{"formula": "amorphous HfO2 with 6.7 OH per nm²", "case": "reaction [C2H5S]* + HfCp(NMe2)3 → NMe2* + [C2H5S]Hf(C5H5)(NMe2)2 (HfCp(NMe2)3 = (cyclopentadienyl)tris(dimethylamido)hafnium) at a full inhibitor layer of ethanethiol (bound by EtSH + OH* → C2H5S* + H2O; 3.3 per nm²), less one molecule per cell,, 1.19 nm² cell, gas at 10 Pa", "xc": "transition-state theory on r2SCAN+rVV10", "remark": "not checked against measurements; a lower path may exist; from a constrained structure, not a true saddle; one patch of a glass that a learned potential made; the products lie above the transition state; with estimated vibrations", "Arrhenius activation energy of the reaction from the adsorbed state (250 °C) [eV]": 0.99, "log10 of the prefactor of the reaction from the adsorbed state in s⁻¹ (250 °C)": 8.1, "log10 of the rate constant of the reaction from the adsorbed state in s⁻¹ (250 °C)": -1.5, "log10 of the reverse rate constant in s⁻¹ (250 °C)": 5.8, "log10 of the reaction probability per collision (250 °C)": -10.0}
{"formula": "a-TiO2 (4.1 OH/nm²)", "case": "reaction O-H* + HfCp2Me2 → O-Hf(C5H5)2Me* + CH4 (HfCp2Me2 = bis(cyclopentadienyl)dimethylhafnium), 1.46 nm² slab cell, gas phase at 10 Pa", "xc": "transition-state theory on HSE06-D3(BJ)//r2SCAN+rVV10", "remark": "r2SCAN+rVV10 missed its lab check on sticking probabilities; one patch of a glass that a learned potential made", "Arrhenius activation energy of the reaction from the adsorbed state (250 °C) [eV]": 0.33, "log10 of the rate constant of the reaction from the adsorbed state in s⁻¹ (250 °C)": 8.6, "log10 of the reverse rate constant in s⁻¹ (250 °C)": -12.1, "log10 of the reaction probability per collision (250 °C)": 0.0}
{"formula": "bare Mo(110)", "case": "reaction Ru(EtCp)2 → C14H17Ru* + H* (by C-H scission; Ru(EtCp)2 = bis(ethylcyclopentadienyl)ruthenium) at a full inhibitor layer of (dimethylamino)trimethylsilane (bound by SiMe3(NMe2) → SiC5H14N* + ½ H2; 2.0 per nm²), less one molecule per cell,, 1.54 nm² cell, gas at 10 Pa", "xc": "transition-state theory on r2SCAN+rVV10", "remark": "not checked against measurements; an unconfirmed saddle; with estimated vibrations", "Arrhenius activation energy of the reaction from the adsorbed state (250 °C) [eV]": 0.27, "log10 of the prefactor of the reaction from the adsorbed state in s⁻¹ (250 °C)": 13.1, "log10 of the rate constant of the reaction from the adsorbed state in s⁻¹ (250 °C)": 10.5, "log10 of the reverse rate constant in s⁻¹ (250 °C)": 10.3, "log10 of the reaction probability per collision (250 °C)": 0.0}
{"formula": "bare TiN(100)", "case": "reaction [C4H7O]* + Mo(NtBu)2(NMe2)2 → NMe2* + [C4H7O]Mo(NtBu)2(NMe2)* (Mo(NtBu)2(NMe2)2 = bis(tert-butylimido)bis(dimethylamido)molybdenum) at a full inhibitor layer of butanal (bound by butanal → C4H7O* + ½ H2; 5.6 per nm²), less one molecule per cell,, 1.78 nm² cell, gas at 10 Pa", "xc": "transition-state theory on r2SCAN+rVV10", "remark": "not checked against measurements; an unconfirmed saddle; with estimated vibrations", "Arrhenius activation energy of the reaction from the adsorbed state (250 °C) [eV]": 2.01, "log10 of the prefactor of the reaction from the adsorbed state in s⁻¹ (250 °C)": 8.6, "log10 of the rate constant of the reaction from the adsorbed state in s⁻¹ (250 °C)": -10.8, "log10 of the reaction probability per collision (250 °C)": -23.6}
{"formula": "amorphous Si3N4 with 4.3×10¹⁴ cm⁻² NH2 and 4.3×10¹⁴ cm⁻² NH", "case": "reaction [C2HN3]H* + RuO4 → [C2HN3]ORuO2(OH)* at a full inhibitor layer of 1,2,4-triazole (bound by triazole + NH2* → C2H2N3* + NH3; 3.4 per nm²), less one molecule per cell,, 1.16 nm² slab cell, gas phase at 10 Pa", "xc": "transition-state theory on r2SCAN+rVV10", "remark": "not checked against measurements; its edge-sharing tetrahedra may be unusually reactive; one patch of a glass that a learned potential made; the slab has a lower form; with estimated vibrations", "Arrhenius activation energy of the reaction from the adsorbed state (250 °C) [eV]": 1.06, "log10 of the prefactor of the reaction from the adsorbed state in s⁻¹ (250 °C)": 11.9, "log10 of the rate constant of the reaction from the adsorbed state in s⁻¹ (250 °C)": 1.7, "log10 of the reverse rate constant in s⁻¹ (250 °C)": -7.1, "log10 of the reaction probability per collision (250 °C)": -8.7}
{"formula": "clean W(110) surface", "case": "reaction SiMe2(C2H4CF3)(NMe2) → C7H15F3NSi* + H* (by C-H scission; SiMe2(C2H4CF3)(NMe2) = (dimethylamino)dimethyl(3,3,3-trifluoropropyl)silane), 1.13 nm² slab cell, gas phase at 10 Pa", "xc": "transition-state theory on r2SCAN+rVV10", "remark": "this method missed its lab check on sticking probabilities", "Arrhenius activation energy of the reaction from the adsorbed state (250 °C) [eV]": 0.21, "log10 of the prefactor of the reaction from the adsorbed state in s⁻¹ (250 °C)": 12.3, "log10 of the rate constant of the reaction from the adsorbed state in s⁻¹ (250 °C)": 10.3, "log10 of the reverse rate constant in s⁻¹ (250 °C)": 0.2, "log10 of the reaction probability per collision (250 °C)": 0.0}
{"formula": "a-SiO2 (4.1 OH/nm²)", "case": "reaction O-H* + RuCpEt(CO)2 → O-Ru(C5H5)(CO)2* + C2H6 (RuCpEt(CO)2 = dicarbonyl(cyclopentadienyl)(ethyl)ruthenium), 1.45 nm² slab cell, gas phase at 10 Pa", "xc": "transition-state theory on ωB97M-V//r2SCAN+rVV10", "remark": "r2SCAN+rVV10 missed its lab check on sticking probabilities; an approximate top, which may be no true saddle; one patch of a glass that a learned potential made; the slab has a lower form", "Arrhenius activation energy of the reaction from the adsorbed state (250 °C) [eV]": 0.96, "log10 of the rate constant of the reaction from the adsorbed state in s⁻¹ (250 °C)": 4.8, "log10 of the reverse rate constant in s⁻¹ (250 °C)": -3.8, "log10 of the reaction probability per collision (250 °C)": -5.6}
{"formula": "amorphous Al2O3 with 7.2 OH per nm²", "case": "reaction [C6H6N]* + Mo(NtBu)2(NMe2)2 → NMe2* + [C6H6N]Mo(NtBu)2(NMe2) (Mo(NtBu)2(NMe2)2 = bis(tert-butylimido)bis(dimethylamido)molybdenum) at a full inhibitor layer of aniline (bound by aniline + OH* → C6H6N* + H2O; 4.5 per nm²), 1.11 nm² cell, gas at 10 Pa", "xc": "transition-state theory on HSE06-D3(BJ)//r2SCAN+rVV10", "remark": "not checked against measurements; a higher saddle may lie on the way; a surface atom is drawn up, over an unknown barrier; an inhibitor lifts off the surface, over an unknown barrier; crowded by its periodic images; from a constrained structure, not a true saddle; includes a rearrangement of the surface; one patch of a glass that a learned potential made; the slab has a lower form; the top may be a constrained point on the way into the layer; with estimated vibrations", "Arrhenius activation energy of the reaction from the adsorbed state (250 °C) [eV]": 3.41, "log10 of the rate constant of the reaction from the adsorbed state in s⁻¹ (250 °C)": -22.7}
{"formula": "clean Cu(111) surface", "case": "reaction HfCp(NMe2)3 → C11H22HfN3* + H* (by C-H scission; HfCp(NMe2)3 = (cyclopentadienyl)tris(dimethylamido)hafnium) at a full inhibitor layer of 2,2,6,6-tetramethyl-3,5-heptanedione (enol) (bound by Hthd → C11H19O2* + ½ H2; 1.3 per nm²), less one molecule per cell,, 1.48 nm² slab cell, gas phase at 10 Pa", "xc": "transition-state theory on optB88-vdW//r2SCAN+rVV10", "remark": "not checked against measurements; the inhibitors move aside, over an unknown barrier; with estimated vibrations", "Arrhenius activation energy of the reaction from the adsorbed state (250 °C) [eV]": 0.60, "log10 of the rate constant of the reaction from the adsorbed state in s⁻¹ (250 °C)": 6.9, "log10 of the reaction probability per collision (250 °C)": 0.0}
{"formula": "a-InGaZnO4 (6.9 OH/nm²)", "case": "reaction [C4H9S]* + Hf(NMe2)4 → NMe2* + [C4H9S]Hf(NMe2)3 (Hf(NMe2)4 = tetrakis(dimethylamido)hafnium) at a full inhibitor layer of butanethiol (bound by BuSH + OH* → C4H9S* + H2O; 5.2 per nm²), 1.16 nm² slab cell, gas phase at 10 Pa", "xc": "transition-state theory on r2SCAN+rVV10", "remark": "not checked against measurements; a higher saddle may lie on the way; from a constrained structure, not a true saddle; one patch of a glass that a learned potential made; the slab has a lower form; with estimated vibrations", "Arrhenius activation energy of the reaction from the adsorbed state (250 °C) [eV]": 2.26, "log10 of the prefactor of the reaction from the adsorbed state in s⁻¹ (250 °C)": 9.6, "log10 of the rate constant of the reaction from the adsorbed state in s⁻¹ (250 °C)": -12.2, "log10 of the reverse rate constant in s⁻¹ (250 °C)": 0.1, "log10 of the reaction probability per collision (250 °C)": -25.5}
{"formula": "Mo native oxide, modeled as a-MoO3 with 4.1 OH/nm²", "case": "reaction Mo(cht)(CO)3 → Mo(cht)(CO)2* + CO (Mo(cht)(CO)3 = tricarbonyl(cycloheptatriene)molybdenum), 1.46 nm² slab cell, gas phase at 10 Pa", "xc": "transition-state theory on r2SCAN+rVV10", "remark": "this method missed its lab check on sticking probabilities; an electron probably moves on adsorption; an upper limit; from a constrained structure, not a true saddle; one patch of a glass that a learned potential made; with estimated vibrations", "Arrhenius activation energy of the reaction from the adsorbed state (250 °C) [eV]": 0.49, "log10 of the prefactor of the reaction from the adsorbed state in s⁻¹ (250 °C)": 12.0, "log10 of the rate constant of the reaction from the adsorbed state in s⁻¹ (250 °C)": 7.2}
{"formula": "bare Ru(0001)", "case": "reaction MoO2Cl2 → MoO2Cl* + Cl* at a full inhibitor layer of (dimethylamino)trimethylsilane (bound by SiMe3(NMe2) → SiC5H14N* + ½ H2; 1.9 per nm²), 1.57 nm² cell, gas at 10 Pa", "xc": "transition-state theory on r2SCAN+rVV10", "remark": "not checked against measurements; a lower path may exist; from a constrained structure, not a true saddle; the inhibitors move aside, over an unknown barrier; the rate leaves out the wait in a deeper state, so may be far too fast; the top may be a constrained point on the way into the layer; with estimated vibrations", "Arrhenius activation energy of the reaction from the adsorbed state (400 °C) [eV]": 0.64, "log10 of the prefactor of the reaction from the adsorbed state in s⁻¹ (400 °C)": 13.1, "log10 of the rate constant of the reaction from the adsorbed state in s⁻¹ (400 °C)": 8.3, "log10 of the reverse rate constant in s⁻¹ (400 °C)": -5.1, "log10 of the reaction probability per collision (400 °C)": -0.4}
{"formula": "hydroxylated m-ZrO2(-111) with 4.5 × 10¹⁴ bridging OH/cm²", "case": "reaction C5H7O2* + H2O → Hacac + OH* at a full inhibitor layer of acetylacetone (enol) (bound by Hacac + OH* → C5H7O2* + H2O; 3.0 per nm²), 1.33 nm² slab cell, gas phase at 10 Pa", "xc": "transition-state theory on ωB97M-V//r2SCAN+rVV10", "remark": "r2SCAN+rVV10 missed its lab check on layers' densities and losses; an upper limit", "Arrhenius activation energy of the reaction from the adsorbed state (250 °C) [eV]": 1.57, "log10 of the rate constant of the reaction from the adsorbed state in s⁻¹ (250 °C)": -2.7, "log10 of the reaction probability per collision (250 °C)": -12.4}
{"formula": "bare Pt(111)", "case": "reaction Hf(NMe2)4 → C8H23HfN4* + H* (by C-H scission; Hf(NMe2)4 = tetrakis(dimethylamido)hafnium), 1.07 nm² cell, gas at 10 Pa", "xc": "transition-state theory on rev-vdW-DF2//r2SCAN+rVV10", "remark": "this method missed its lab check on sticking probabilities; its electronic state is in doubt", "Arrhenius activation energy of the reaction from the adsorbed state (250 °C) [eV]": 0.60, "log10 of the rate constant of the reaction from the adsorbed state in s⁻¹ (250 °C)": 8.1, "log10 of the reverse rate constant in s⁻¹ (250 °C)": 8.4, "log10 of the reaction probability per collision (250 °C)": 0.0}
{"formula": "bare C54-phase TiSi2(001)", "case": "reaction MoO2Cl2 → MoO2Cl* + Cl* at a full inhibitor layer of acetylacetone (enol) (bound by Hacac → C5H7O2* + H*; 2.6 per nm²), 1.57 nm² slab cell, gas phase at 10 Pa", "xc": "transition-state theory on r2SCAN+rVV10", "remark": "not checked against measurements; from a constrained structure, not a true saddle; the adsorbed precursor is ionized, so this holds only at about one per cell; the inhibitors move aside, over an unknown barrier; the slab has a lower form; the top may be a constrained point on the way into the layer; with estimated vibrations", "Arrhenius activation energy of the reaction from the adsorbed state (400 °C) [eV]": 0.11, "log10 of the prefactor of the reaction from the adsorbed state in s⁻¹ (400 °C)": 12.2, "log10 of the rate constant of the reaction from the adsorbed state in s⁻¹ (400 °C)": 11.3, "log10 of the forward rate per site in s⁻¹, ignoring the reverse reaction (400 °C)": 4.2}
{"formula": "a-Ta2O5 (4.7 OH/nm²)", "case": "reaction O-H* + Hf(MeCp)2Me(OMe) → O-Hf(MeCp)2(OMe)* + CH4 (Hf(MeCp)2Me(OMe) = methoxo(methyl)bis(methylcyclopentadienyl)hafnium), 1.27 nm² slab cell, gas phase at 10 Pa", "xc": "transition-state theory on rev-vdW-DF2//r2SCAN+rVV10", "remark": "this method missed its lab check on sticking probabilities; one patch of a glass that a learned potential made; the adsorbed molecule has a nearly broken bond; the slab has a lower form", "Arrhenius activation energy of the reaction from the adsorbed state (250 °C) [eV]": 0.43, "log10 of the rate constant of the reaction from the adsorbed state in s⁻¹ (250 °C)": 8.3}
{"formula": "NH2/NH3-terminated AlN(0001), with NH2 on 3/4 and NH3 on 1/4 of the topmost Al atoms", "case": "reaction NH2* + EtOH → OEt* + NH3 (EtOH = ethanol), 1.00 nm² slab cell, gas phase at 10 Pa", "xc": "transition-state theory on ωB97M-V//r2SCAN+rVV10", "remark": "r2SCAN+rVV10 missed its lab check on sticking probabilities; an unconfirmed saddle; the polar slab has an unscreened field; with estimated vibrations", "Arrhenius activation energy of the reaction from the adsorbed state (250 °C) [eV]": 2.87, "log10 of the rate constant of the reaction from the adsorbed state in s⁻¹ (250 °C)": -14.8, "log10 of the reaction probability per collision (250 °C)": -30.1}
{"formula": "OH-covered Cu2O(100) (5.6 bridging OH per nm²), a model for native Cu oxide", "case": "reaction Ru(EtCp)2 → C14H17Ru* + H* (by C-H scission, and then H2O leaves to the gas; Ru(EtCp)2 = bis(ethylcyclopentadienyl)ruthenium) at a full inhibitor layer of acetic acid (bound by AcOH + OH* → C2H3O2* + H2O; 5.6 per nm²), less one molecule per cell,, 1.43 nm² slab cell, gas phase at 10 Pa", "xc": "transition-state theory on optB88-vdW//r2SCAN+rVV10", "remark": "not checked against measurements; with estimated vibrations", "Arrhenius activation energy of the reaction from the adsorbed state (250 °C) [eV]": 1.85, "log10 of the rate constant of the reaction from the adsorbed state in s⁻¹ (250 °C)": -5.0, "log10 of the reverse rate constant in s⁻¹ (250 °C)": 7.7, "Arrhenius activation energy of desorption of the gaseous product (250 °C) [eV]": 0.91, "log10 of the rate constant of desorption of the gaseous product in s⁻¹ (250 °C)": 7.7, "log10 of the reaction probability per collision (250 °C)": -15.6}